{"formula": "bilayer of α-In2Se3-type Al2Se3 (fourfold side down) sliding from AbBcA BcCaB to AbBcA CaAbC stacking", "case": "site letters run upward through the stack, cations lowercase and anions uppercase", "xc": "r²SCAN+rVV10", "remark": "not checked against measurements", "absolute electrostatic potential step across an isolated α-In2Se3-type Al2Se3 layer on this lattice [V]": 1.949}